Calculated properties

The neutral molybdenum vacancy in hexagonal TaMoC₂ (space group P6̄m2) (36-atom simulation cell, with respect to the elemental phases) was studied in r²SCAN, where its energy of formation equals 5.69 eV.
Within PBE, a neutral Os vacancy in orthorhombic OsB2 (space group Pmmn) (24-atom cell, Os-rich) (remark: doubtful: it includes the strain energy of another functional's geometry) is found to have an energy of formation of 2.99 eV.
A neutral Pd-on-Hf antisite in Hf2Pd (space group I4/mmm) (27-atom cell, Hf-rich) was studied in SevenNet-0 (machine-learned potential), where its energy of formation equals 1.46 eV.
Within PBE+D3(BJ), a neutral indium-on-phosphorus antisite defect (site 2 of 4) in trigonal In₃P₂As (space group P3m1) (36-atom simulation cell, with respect to the elemental phases) (remark: doubtful: it includes the strain energy of another functional's geometry) is found to have an energy of formation of 2.67 eV.
Within MS2, the neutral hafnium vacancy in hexagonal HfMoN₂ (space group P6̄m2) (32-atom simulation cell, with respect to the elemental phases) (remark: doubtful: it includes the strain energy of another functional's geometry) is found to have an energy of formation of 3.57 eV.
A neutral Os-on-Nb antisite in A15 Nb3Os (space group Pm-3n) (32-atom cell, Nb-rich) was studied in SevenNet-0 (machine-learned potential), where its energy of formation equals 1.18 eV.
Within PBEsol, a neutral manganese-on-chromium antisite defect in orthorhombic CrMnB₂ (space group Amm2) (24-atom simulation cell, with respect to the elemental phases) is found to have an energy of formation of 0.08 eV.
Within r²SCAN, the neutral hafnium vacancy (6-fold site) in tetragonal Hf₃Si₂ (space group P4/mbm) (hafnium-rich, 30 atoms/cell) is found to have an energy of formation of 4.10 eV.
A neutral N-on-C antisite in Nb2CN (space group P3m1) (36-atom cell, from the pure elements) was studied in PBEsol, where its energy of formation equals -2.14 eV.
Neutral interstitial carbon in rhombohedral PtCuAl₄ (space group R3̄m) (24-atom simulation cell, with respect to the elemental phases) was studied in PET-OMat-S (machine-learned potential), where its energy of formation equals 2.31 eV.
Neutral interstitial oxygen in cubic KBi₂ (space group Fd3̄m) (bismuth-rich, 24 atoms/cell) was studied in MACE-MPA-0 (machine-learned potential), where its energy of formation equals -2.04 eV.
Within PBE, the neutral nitrogen vacancy (next to 4 Sc and 2 Ti) in orthorhombic ScTiN₂ (space group Pmmn) (32-atom simulation cell, with respect to the elemental phases) is found to have an energy of formation of 3.21 eV.